compound; symmetry; case; functional; strain normal to the (0001) plane [%]
B3Ru2; #194; -1% (0001) biaxial strain; DFT (PBEsol); 0.419
WSSe; R3m; -0.75% biaxial strain in the (0001) plane; PBE+D3(BJ); 0.398
Cd4SSe2Te; #156; +1% (0001) biaxial strain; DFT (PBEsol); -0.942
SiSn; R3m; -2% biaxial strain in the (0001) plane; DFT (PBEsol); 0.935
Ga3AlN4; R-3m; +0.75% biaxial strain in the (0001) plane; DFT (PBE); -0.169
GaGe2SbTe5; #156; +1.2% (0001) biaxial strain; rev-vdW-DF2; -1.400
C5Ta3W2; #166; -1.5% (0001) biaxial strain; DFT (r2SCAN); 1.148
BNbSi2; #160; +3% (0001) biaxial strain; DFT (PBEsol); -2.326
C2SiTi; #156; +1.6% (0001) biaxial strain; DFT (PBEsol); -1.370
BeF6Pd; #148; -1.2% (0001) biaxial strain; DFT (PBE); 0.762
MgSiN2; P3m1; +1% biaxial strain in the (0001) plane; DFT (PBE); -0.414
AlGa2InO6; #146; -1% (0001) biaxial strain; DFT (PBE); 0.721
Co2Ni2Cu; R-3m; -1.5% biaxial strain in the (0001) plane; DFT (PBEsol); 0.861
Ga5AlN6; R3; -0.8% biaxial strain in the (0001) plane; DFT (r2SCAN); 0.390
C5GeSi4Sn2; #156; -2% (0001) biaxial strain; rev-vdW-DF2; 0.280
AlGaIn2O6; #146; -1.2% (0001) biaxial strain; DFT (PBE); 1.005